First-principles data

With LDA+SOC, we obtain for TaPd (Pm-3m) a formation energy of -0.03 eV per atom.